We ran HISS on a neutral Ti interstitial in TiPt4Se5Te5 (P3m1) (45-atom cell) and found that its net spin magnetisation per cell is 3.276 μ_B and its maximum spin magnetic moment on a single atom is 1.516 μ_B.